* fluorite-type NiSi2: rev-vdW-DF2 harmonic enthalpy of formation at 298 K -0.325 eV/atom
* high-pressure orthorhombic WO2: rev-vdW-DF2 (remark: not checked against measurements) harmonic enthalpy of formation at 298 K (from solid W and O2 gas at 1 bar) -2.067 eV/atom
* NbBr5 [Pnma]: rev-vdW-DF2 (remark: not checked against measurements) harmonic enthalpy of formation at 298 K (from solid Nb and Br2 gas at 1 bar) -1.121 eV/atom
* Zr7P4 [C2/m]: r²SCAN+rVV10//rev-vdW-DF2 (remark: not checked against measurements) harmonic enthalpy of formation at 298 K (from solid Zr and black phosphorus) -1.318 eV/atom
* Ir2Si [Pnma]: r²SCAN+rVV10//rev-vdW-DF2 harmonic enthalpy of formation at 298 K -0.492 eV/atom
* Th2S3-type Ti2O3: RPBE//rev-vdW-DF2 (remark: not checked against measurements) harmonic enthalpy of formation at 298 K (from solid Ti and O2 gas at 1 bar) -2.618 eV/atom
* TiBr2 [P-3m1]: r²SCAN+rVV10//rev-vdW-DF2 (remark: not checked against measurements; has imaginary modes; open d shells are described poorly without a U) harmonic enthalpy of formation at 298 K (from solid Ti and Br2 gas at 1 bar) -1.479 eV/atom
* gamma-brass Ir2Zn11: RPBE//rev-vdW-DF2 (remark: not checked against measurements) harmonic enthalpy of formation at 298 K -0.183 eV/atom
* alpha-AlF3 [R-3c]: rev-vdW-DF2 (remark: not checked against measurements) harmonic enthalpy of formation at 298 K (from solid Al and F2 gas at 1 bar) -3.653 eV/atom
* WP2 [Cmc21]: rev-vdW-DF2 (remark: not checked against measurements) harmonic enthalpy of formation at 298 K (from solid W and black phosphorus) -0.410 eV/atom
* MoOBr4 [P-1]: rev-vdW-DF2 (remark: not checked against measurements; has imaginary modes) harmonic enthalpy of formation at 298 K (from solid Mo and O2 gas at 1 bar and Br2 gas at 1 bar) -1.004 eV/atom
* delta′-NbN [P63/mmc]: r²SCAN+rVV10//rev-vdW-DF2 (remark: not checked against measurements) harmonic enthalpy of formation at 298 K (from solid Nb and N2 gas at 1 bar) -1.389 eV/atom
* Ta3P [P42/nbc]: RPBE//rev-vdW-DF2 (remark: not checked against measurements) harmonic enthalpy of formation at 298 K (from solid Ta and black phosphorus) -0.601 eV/atom
* NbBr4 [C2/m]: rev-vdW-DF2 (remark: not checked against measurements) harmonic enthalpy of formation at 298 K (from solid Nb and Br2 gas at 1 bar) -1.149 eV/atom
* VZn3 [Pm-3m]: RPBE//rev-vdW-DF2 (remark: not checked against measurements) harmonic enthalpy of formation at 298 K -0.033 eV/atom
* rutile CoF2: RPBE//rev-vdW-DF2 (remark: not checked against measurements; open d shells are described poorly without a U) harmonic enthalpy of formation at 298 K (from solid Co and F2 gas at 1 bar) -1.674 eV/atom